Simulation summary

DFT-HSE06 gives orthorhombic TiCuZnIn (Pmmm) (remark: doubtful: it relaxed to a cell whose proportions differ from the given one's by over 8%) a vt (polycrystal) of 2.494 km s⁻¹ and a θD from elastic constants of 327.7 K.